DFT results

Calculations on cubic Mg3Ni20B6 (Fm-3m) with r2SCAN yield a bulk modulus of 215 GPa.
Calculations on orthorhombic K2LaMoO5 (Pnma) with r2SCAN yield a shear modulus of 31 GPa and a Young's modulus of 83 GPa.
Calculations on triclinic BaLaNb2O3N3 (P1) with MPB, on r2SCAN with the gap of HSE06 yield a least pitch of two waveguides at 633 nm of 586 nm.
Calculations on V2O5 (Cc) with r2SCAN+rVV10 yield a net magnetic moment of 0.00 μB/atom.